First-principles data

| Formula | Case | Method | Remark | log10(k_rev/s⁻¹) at 250 °C | log10 of the reactive sticking coefficient at 250 °C |
|---|---|---|---|---|---|
| a-Si3N4 with 4.3 NH2/nm² and 4.3 NH/nm² | reaction N-H* + Hf(NEtMe)4 → N-Hf(NEtMe)3* + HNEtMe (Hf(NEtMe)4 = tetrakis(ethylmethylamido)hafnium) at a full inhibitor layer of acetic acid (bound by AcOH + NH2* → C2H3O2* + NH3; 4.3 per nm²), 1.16 nm² cell, gas at 10 Pa | transition-state theory on rev-vdW-DF2//r²SCAN+rVV10 | not checked against measurements; its edge-sharing tetrahedra may be unusually reactive; one patch of a glass that a learned potential made; the slab has a lower form; with estimated vibrations | 7.5 | -23.6 |